Calculated properties

a rearranged form of bare monoclinic HfO2(001), after adsorbing 0.9 HF per nm², 1.05 nm² cell by HSE06//r²SCAN+rVV10 → E$_{HOMO}$ of the slab's top half (vs. vacuum level) -8.79 eV, LUMO level of the upper half of the slab relative to vacuum -2.80 eV